First-principles data

Ti4NbMo3N4 (I4mm)
functional: HSEsol
volume: 11.7 Å³/atom

BaCrF6 (R-3m), under 12 GPa
functional: r2SCAN+rVV10
spin polarisation near the Fermi level: 100 %
largest spin moment on one atom: 1.752 μB

Cd5S4Te (R3m)
functional: DFT-HSE06
electron effective mass: 0.14 m_e

GaSbAs2 (R-3m)
functional: PET-MAD-S 1.6 (machine-learned potential)
elastic constant C44: 43.39 GPa
Poisson's ratio (Hill average): 0.256
longitudinal speed of sound in a polycrystal: 4.286 km/s
transverse speed of sound in a polycrystal: 2.456 km/s
elastic Debye temperature: 292.1 K

YPtAs (P63mc)
functional: DFT-PBEsol
density of states within about 0.2 eV of the Fermi level: 0.320 states/eV per atom
shear modulus (Hill average): 45.84 GPa
Young's modulus (Hill average): 122.0 GPa
elastic constant C11: 231.4 GPa
elastic constant C12: 143.0 GPa
elastic constant C13: 76.12 GPa

CsKSn2O3 (C2)
functional: r2SCAN+rVV10
hole mass (harmonic mean over directions): 0.309 m_e

TiNbWAl (Cmm2)
functional: rev-vdW-DF2
theoretical band gap: 0.00 eV

BeTe (F-43m)
functional: DFT-r2SCAN
lattice constant a: 5.663 Å
density: 4.998 g/cm³
mean distance to the nearest neighbour: 2.452 Å
shortest distance from Be to another atom: 2.452 Å
lab value: a = 5.59 Å (zincblende), density = 5.09 g/cm³ (zincblende, calculated density)